DFT results

- antipolar orthorhombic Pbca Hf0.5Zr0.5O2 with a lanthanum cation fraction of 6.25% and a compensating oxygen-vacancy concentration of 1.56% of O sites, in-plane lattice fixed to the polar phase's (111) plane at -2% biaxial strain, most stable orientation of this phase, one Hf15Zr15La2O63 special quasirandom structure: r²SCAN+rVV10 effective coordination number of O 3.4, mean bond length of O 2.130 Å
- monoclinic (P21/c) ZrO2 with Ga on 12.5% of the cation sites and Ta on 12.5% of the cation sites, stress-free, one quasi-random Zr24Ga4Ta4O64 cell: r²SCAN+rVV10 effective coordination number of O 3.2, mean bond length of O 2.102 Å
- polar orthorhombic (Pca21) Hf0.5Zr0.5O2 with Sc on 6.25% of the cation sites and compensating vacancies on 1.56% of the O sites, (001) film at -3% biaxial strain, one quasi-random Hf15Zr15Sc2O63 cell: r²SCAN+rVV10 effective coordination number of O 3.4, mean bond length of O 2.109 Å
- Pbca-phase Hf0.5Zr0.5O2:W (W on 12.5% of cation sites) with compensating cation vacancies on 6.25% of cation sites, stress-free, Zr14Hf12W4O64 SQS supercell, one configuration: r²SCAN+rVV10 effective coordination number of O 3.1, mean bond length of O 2.092 Å
- tetragonal P42/nmc Hf0.5Zr0.5O2 co-doped with La on 12.5% of cation sites and F on 6.25% of anion sites, stress-free, Hf14Zr14La4O60F4 SQS supercell, one configuration: r²SCAN+rVV10 (remark: the tetragonal cell is distorted, and is tetragonal only on average) effective coordination number of O 3.3, mean bond length of O 2.156 Å, effective coordination number of F 2.6, mean bond length of F 2.252 Å
- antipolar orthorhombic (Pbca) Hf0.5Zr0.5O2 with Ga on 6.25% of the cation sites and compensating vacancies on 1.56% of the O sites, clamped to the polar phase's (111) plane at -2% biaxial strain, in its own lowest orientation, one quasi-random Hf15Zr15Ga2O63 cell: r²SCAN+rVV10 effective coordination number of O 3.4, mean bond length of O 2.115 Å
- tetragonal (P42/nmc) Hf0.5Zr0.5O2 with Al on 6.25% of the cation sites and compensating vacancies on 1.56% of the O sites, stress-free, one quasi-random Hf15Zr15Al2O63 cell: r²SCAN+rVV10 effective coordination number of O 3.1, mean bond length of O 2.105 Å
- antipolar orthorhombic (Pbca) Hf0.5Zr0.5O2 with La on 6.25% of the cation sites and F on 3.12% of the anion sites, stress-free, one quasi-random Hf15Zr15La2O62F2 cell: r²SCAN+rVV10 effective coordination number of O 3.4, mean bond length of O 2.148 Å, effective coordination number of F 2.7, mean bond length of F 2.228 Å
- antipolar orthorhombic Pbca Hf0.5Zr0.5O2 with a gadolinium cation fraction of 6.25% and a compensating oxygen-vacancy concentration of 1.56% of O sites, in-plane lattice fixed to the polar phase's (111) plane at +1% biaxial strain, most stable orientation of this phase, one Hf15Zr15Gd2O63 special quasirandom structure: r²SCAN+rVV10 effective coordination number of O 3.4, mean bond length of O 2.150 Å
- antipolar orthorhombic (Pbca) HfO2 co-doped with 6.25 cat.% In and 6.25 cat.% Nb, stress-free, Hf28In2Nb2O64 SQS supercell, one configuration: r²SCAN+rVV10 effective coordination number of O 3.4, mean bond length of O 2.128 Å
- carbon-doped Hf0.5Zr0.5O2, antipolar orthorhombic phase (Pbca), dopant concentration 3.12% of cation sites, stress-free, Zr16Hf15CO64 SQS supercell, one configuration: r²SCAN+rVV10 effective coordination number of O 3.3, mean bond length of O 2.095 Å
- tetragonal (P42/nmc) Hf0.5Zr0.5O2 with Mg on 3.12% of the cation sites and compensating vacancies on 1.56% of the O sites, clamped to the polar phase's (111) plane at -2% biaxial strain, in its own lowest orientation, one quasi-random Zr16Hf15MgO63 cell: r²SCAN+rVV10 (remark: the tetragonal cell is distorted, and is tetragonal only on average) effective coordination number of O 3.3, mean bond length of O 2.134 Å